Formula, Case, Functional, Remark, "Carbon partial atomic charge (IAO scheme, ground state) [e]"
amorphous SiO2 on amorphous InGaZnO4, added C atom (bonded to 3 O at 1.26 to 1.29 Å; 2.9 Å into the amorphous InGaZnO4 from the interface) at C on O's site with added H (charge +7; 4.5 Å into the amorphous InGaZnO4 from the interface) in a stack, HSE06, one small model of the interface; includes a wider rearrangement of the stack; an unsure alignment; atoms move off their sites, 0.76
SiO2 on the (0001) and (000-1) surfaces of 4H-SiC, C atom (bonded to 1 H at 1.08 Å and 3 Si at 1.89 to 2.13 Å; 3.1 Å from the defect's centre; 0.5 Å into the amorphous SiO2 from the interface at the Si face (0001) of 4H-SiC) at interstitial H (charge -1; 0.6 Å into the amorphous SiO2 from the interface at the Si face (0001) of 4H-SiC) in a stack, HSE06, one small model of the interface; atoms move off their sites, -0.94